Simulation summary

* AuSbTe (C2/c): r²SCAN calculated bandgap 0.48 eV
* monoclinic RuAsP (P2/m): r2SCAN, of the electrons alone, at long wavelengths double refraction 0.617, refraction index 4.296
* SnBH3S (P3m1): r2SCAN+rVV10 E_form -0.09 eV/atom
* orthorhombic KSbBr4 (Pnna): r2SCAN+rVV10 total magnetic moment per atom 0.00 μ_B/atom
* K5CuSb2 (P63/mmc): r2SCAN+rVV10 calculated Kane energy EP of the lowest direct interband transition 0.00 eV
* tetragonal YRh2Si2 (I4/mmm): r²SCAN frequency of the highest optical mode at q = 0 neglecting LO–TO splitting 449 cm^-1, lowest optical phonon frequency 137 cm^-1, root mean square phonon frequency ω_rms 256 cm^-1
* rhombohedral Ti5Ru6Sb3 (R3m): r²SCAN majority-minus-minority spin polarisation of the current 0.0 %, ħω_p (minimum over directions) 1.00 eV, intraband plasma frequency maximised over crystal directions 1.09 eV, product of bulk resistivity and electron mean free path 44.0 10⁻¹⁶ Ω m², ρλ along the best axis 41.4 10⁻¹⁶ Ω m², resistivity times electron mean free path along the axis where the product is largest 50.3 10⁻¹⁶ Ω m²
* monoclinic Cs2W2O7 (P2_1/c): r²SCAN volume 18.5 A^3/atom